Computed values

SnSeO in P3_1, trigonal, -0.5% biaxial strain in the (0001) plane
functional: LDA
electron effective mass: 0.26 m_e

CsBiSSe in R3m, rhombohedral, +1.6% biaxial strain in the (0001) plane, other dimensions held
functional: LDA
electron effective mass: 0.19 m_e

LiLa2FeO6 in R-3, rhombohedral, -1.5% uniaxial strain along [0001]
functional: LDA+U
remark: not the ground state
electron effective mass: 1.38 m_e

α-AlH3, at 15 GPa
functional: WC
electron effective mass: 0.33 m_e

tellurite (TeO2), at 4 GPa
functional: r²SCAN+D3(BJ)
electron effective mass: 0.52 m_e

SrZrSbPO8 in Cm, on the lattice of SrZrSbAsO8
functional: PBEsol
electron effective mass: 0.83 m_e

BaOsF6 in R-3
functional: HISS
remark: doubtful
electron effective mass: 6.69 m_e

LiIBr2 in P6_3/mmc, hexagonal
functional: PBEsol
electron effective mass: 0.33 m_e

ZnSiPSb in Cc, monoclinic, on the lattice of ZnSiPAs
functional: TASK
electron effective mass: 0.34 m_e

C13H11Br2N2Sb in Cm, monoclinic
functional: r2SCAN
remark: doubtful
electron effective mass: 3.58 m_e

C8H12S4 in P-1, triclinic
functional: HSE06+D3
remark: doubtful
electron effective mass: 2.44 m_e

BeCdSiO4 in I-4, tetragonal, on the lattice of BeCdGeO4
functional: PBEsol
electron effective mass: 0.40 m_e

Cs4Ag2AsBi in Amm2, orthorhombic
functional: r2SCAN
electron effective mass: 0.28 m_e

NaCdI3 in R-3, rhombohedral
functional: vdW-DF2
electron effective mass: 0.25 m_e

In2AlTeSe2 in Cm, -1% biaxial strain in the (001) plane
functional: r²SCAN+D3(BJ)
electron effective mass: 0.18 m_e

GeAt2 in P6_3mc, hexagonal
functional: r²SCAN+rVV10
electron effective mass: 0.18 m_e

K2AuCuSe2 in C2/m, monoclinic, -1.5% biaxial strain in the (010) plane
functional: PBEsol
electron effective mass: 0.36 m_e

Ba2SiO4 in P2_1/m, monoclinic
functional: PBEsol
electron effective mass: 0.44 m_e

AuCN in R3m, rhombohedral
functional: HSE06+D3
electron effective mass: 0.49 m_e

SrMg3PbN4 in Cm, monoclinic, -3% uniaxial strain along [001]
functional: PBEsol
electron effective mass: 0.10 m_e

Be4MgTe5 in I-4m2, tetragonal, on the lattice of Be4CdTe5
functional: PBEsol
electron effective mass: 0.37 m_e

NaSnCl3 in Pm
functional: LDA
electron effective mass: 0.81 m_e

Mg2Mn2S3Se in Cm, +3% uniaxial strain along [001], other dimensions held
functional: r2SCAN
electron effective mass: 1.42 m_e

LiGaSe2 in Ibam, orthorhombic
functional: rev-vdW-DF2
electron effective mass: 0.38 m_e

C10H18Br2N4S2Sn in P-1, triclinic, -2.4% uniaxial strain along [010]
functional: r²SCAN+rVV10
remark: doubtful: the cells may differ in a second way, such as a distortion that only some of them made, so their differences needn't come from the stated change
electron effective mass: 2.99 m_e

Cu2InAlSe4 in Aem2, orthorhombic
functional: AK13
electron effective mass: 0.18 m_e

RbF in R3m
functional: HSE06
electron effective mass: 0.49 m_e

Sn2Pt2S3Se5 in Pm
functional: r²SCAN+rVV10
electron effective mass: 0.36 m_e

hexagonal La2O3, -1% uniaxial strain along [11-20]
functional: WC
remark: doubtful
electron effective mass: 1.37 m_e

BaSrPb2Te4 in P2/m
functional: r2SCAN
electron effective mass: 0.23 m_e

Ba2ScBiO6 in Fm-3m, cubic
functional: LAK
electron effective mass: 0.54 m_e

FeGa3 in P4_2/mnm, tetragonal, +4.5% shear strain between [100] and [001]
functional: PBEsol
electron effective mass: 0.90 m_e